[ωB97M-V/SMD//B3LYP-D4 with no outer waters] [La(C₂H₄NO₂)(OH)(H₂O)₇]⁺ in aqueous solution, tricapped trigonal prismatic, singlet, ligand bound by 1 carboxyl O; ligand, in any protonation state: glycinate: intrinsic atomic orbital (IAO) charge of the La atom = 1.67 e, glycinate group charge from IAO analysis = -0.58 e, IAO partial charge of the OH ligand = -0.59 e, IAO group charge averaged over the water ligands = 0.07 e, IAO charge on the most positive H = 0.425 e